At the HSE06 on r2SCAN geometries level, an O atom (bonded to 3 Ga and 1 Zn at 1.84 to 2.34 Å) in amorphous In-Ga-Zn oxide (In:Ga:Zn = 1:3:6) (defect-free, quenched sample 1) (remark: such values missed their lab check; a learned potential made the glass; the sign means little, as η is near 1) shows a ¹⁷O quadrupolar coupling constant C_Q of 2.43 MHz.

At the HSE06 on r2SCAN geometries level, an O atom (bonded to 1 In and 3 Zn; 3.45 Å from the defect) at an O vacancy holding one H (charge -1; as H on metal; the missing O was bonded to 1 In and 3 Zn; nearest metals Zn at 1.5 Å, Zn at 1.7 Å, Zn at 1.8 Å, Zn at 2.6 Å and Zn at 2.9 Å) in a-InZnO (In:Zn = 1:3) (remark: such values missed their lab check; a learned potential made the glass; metals trap two of the electrons, and in HSE06 such forms are almost never as stable as charge +1) shows a ¹⁷O quadrupolar coupling constant C_Q of -3.73 MHz.

At the LAK on r2SCAN geometries level, an O atom (bonded to 1 Ga and 3 Zn; to 1 Ga and 2 Zn without the defect; 3.07 Å from the defect) at an O vacancy holding one H (charge +1; as H on metal; the missing O was bonded to 2 In and 2 Zn; nearest metals Zn at 1.7 Å, In at 2.3 Å, Zn at 2.4 Å, In at 2.8 Å and Zn at 4.3 Å) in low-density a-InGaZnO4 (ρ = 5.24 g/cm³) (remark: such values missed their lab check; a learned potential made the glass; includes a lasting rearrangement of the glass) shows a ¹⁷O quadrupolar coupling constant C_Q of -1.57 MHz.

According to LAK on r2SCAN geometries, an O atom (bonded to 3 In and 1 Ga at 1.98 to 2.58 Å) in amorphous In-Ga-Zn oxide (In:Ga:Zn = 10:1:1) (defect-free, quenched sample 3) (remark: such values missed their lab check; a learned potential made the glass; the sign means little, as η is near 1) has a ¹⁷O quadrupolar coupling constant C_Q of 2.94 MHz.

According to r²SCAN, an O atom (bonded to 1 In and 2 Ga; 3.55 Å from the defect) at interstitial H (charge -1; as a hydroxyl; nearest metals Ga at 2.4 Å, Ga at 2.5 Å, In at 2.7 Å, In at 2.7 Å and Ga at 2.7 Å) in a-InGaO (In:Ga = 1:1) (remark: such values missed their lab check; a learned potential made the glass; metals trap two of the electrons, and in HSE06 such forms are almost never as stable as charge +1; includes a lasting rearrangement of the glass) has a ¹⁷O quadrupolar coupling constant C_Q of 4.83 MHz and a quadrupolar asymmetry parameter η_Q of 0.56.

According to LAK on r2SCAN geometries, an O atom (bonded to 2 In and 2 Zn; 2.79 Å from the defect) at an O vacancy (charge 0; the missing O was bonded to 4 In; nearest metals In at 1.8 Å, In at 2.2 Å, In at 2.3 Å, In at 2.5 Å and In at 3.7 Å) in amorphous multicomponent oxide with In, Ga and Zn cations in a mole ratio of 5:1:3 (remark: such values missed their lab check; a learned potential made the glass) has a ¹⁷O quadrupolar coupling constant C_Q of -2.88 MHz.

According to HSE06 on r2SCAN geometries, an O atom (bonded to 2 In, 1 Ga and 1 Zn; 2.98 Å from the defect) at an O vacancy holding one H (charge +1; as H on metal; the missing O was bonded to 1 In, 1 Ga and 2 Zn; nearest metals Zn at 2.0 Å, Zn at 2.0 Å, In at 2.2 Å, Ga at 2.5 Å and Zn at 3.4 Å) in amorphous multicomponent oxide with In, Ga and Zn cations in a mole ratio of 1:1:2 (remark: such values missed their lab check; a learned potential made the glass; the sign means little, as η is near 1) has a ¹⁷O quadrupolar coupling constant C_Q of 2.53 MHz.

At the r2SCAN with semicore states level, an O atom (bonded to 2 In and 1 Zn at 1.91 to 2.10 Å) in amorphous multicomponent oxide with In, Ga and Zn cations in a mole ratio of 4:1:1 (quenched, defect-free, sample ID 2) (remark: such values missed their lab check; a learned potential made the glass; the sign means little, as η is near 1) shows a ¹⁷O quadrupolar coupling constant C_Q of 3.92 MHz.

According to LAK on r2SCAN geometries, an O atom (bonded to 1 In, 2 Ga and 1 Zn; to 1 In and 2 Ga without the defect; 2.98 Å from the defect) at interstitial H (charge -1; as H on metal; nearest metals Zn at 1.8 Å, In at 1.8 Å, Ga at 2.5 Å, Ga at 3.1 Å and In at 3.2 Å) in amorphous In-Ga-Zn oxide (In:Ga:Zn = 2:2:1) (remark: such values missed their lab check; a learned potential made the glass; usually not the lowest form at this charge; the sign means little, as η is near 1) has a ¹⁷O quadrupolar coupling constant C_Q of -2.72 MHz.

According to HSE06 on r2SCAN geometries, an O atom (bonded to 1 Ga and 3 Zn; 3.18 Å from the defect) at interstitial H (charge -1; as H on metal; nearest metals Zn at 1.6 Å, Ga at 2.2 Å, Ga at 2.4 Å, Ga at 2.9 Å and Ga at 3.0 Å) in amorphous Ga-Zn oxide (Ga:Zn = 1:1) (remark: such values missed their lab check; a learned potential made the glass; usually not the lowest form at this charge) has a ¹⁷O quadrupolar coupling constant C_Q of 2.27 MHz.

According to r2SCAN with semicore states, an O atom (bonded to 2 In and 2 Zn at 2.00 to 2.21 Å) in amorphous multicomponent oxide with In, Ga and Zn cations in a mole ratio of 3:1:1 (quenched, defect-free, sample ID 2) (remark: such values missed their lab check; a learned potential made the glass; the sign means little, as η is near 1) has a ¹⁷O quadrupolar coupling constant C_Q of -2.13 MHz.

According to HSE06 on r2SCAN geometries, an O atom (bonded to 4 In; 2.45 Å from the defect) at interstitial H (charge -1; as H on metal; nearest metals In at 1.9 Å, In at 2.0 Å, In at 2.8 Å, In at 2.8 Å and In at 3.3 Å) in amorphous In2O3 (remark: such values missed their lab check; a learned potential made the glass; usually not the lowest form at this charge) has a ¹⁷O quadrupolar coupling constant C_Q of -2.99 MHz.

According to r²SCAN, an O atom (bonded to 2 In and 1 Zn; 3.24 Å from the defect) at interstitial H (charge +1; as a hydroxyl; nearest metals Zn at 2.4 Å, In at 2.5 Å, Zn at 2.6 Å, In at 2.7 Å and Zn at 2.7 Å) in amorphous In-Zn oxide (In:Zn = 1:1) (remark: such values missed their lab check; a learned potential made the glass; includes a lasting rearrangement of the glass) has a ¹⁷O quadrupolar coupling constant C_Q of 4.28 MHz and a quadrupolar asymmetry parameter η_Q of 0.43.

At the r2SCAN with semicore states level, an O atom (bonded to 1 Ga and 2 Zn at 1.78 to 1.96 Å) in a-GaZnO (Ga:Zn = 1:2) (quenched, defect-free, sample ID 2) (remark: such values missed their lab check; a learned potential made the glass) shows a ¹⁷O quadrupolar coupling constant C_Q of 5.51 MHz.

According to HSE06 on r2SCAN geometries, an O atom (bonded to 3 Ga; 3.49 Å from the defect) at an O vacancy (charge +2; the missing O was bonded to 3 Ga; nearest metals Ga at 1.7 Å, Ga at 2.0 Å, Ga at 2.0 Å, Ga at 3.0 Å and Ga at 3.5 Å) in amorphous Ga2O3 (remark: such values missed their lab check; a learned potential made the glass; includes a lasting rearrangement of the glass) has a ¹⁷O quadrupolar coupling constant C_Q of 5.98 MHz.

According to LAK on r2SCAN geometries, an O atom (bonded to 4 Zn; 3.28 Å from the defect) at an O vacancy holding two H (charge +2; as one H on metal and a hydroxyl; the missing O was bonded to 1 Ga and 2 Zn; nearest metals Ga at 1.8 Å, Zn at 1.9 Å, Zn at 2.9 Å, Ga at 3.3 Å and Zn at 3.4 Å) in amorphous multicomponent oxide with In, Ga and Zn cations in a mole ratio of 1:1:4 (remark: such values missed their lab check; a learned potential made the glass) has a ¹⁷O quadrupolar coupling constant C_Q of 1.31 MHz.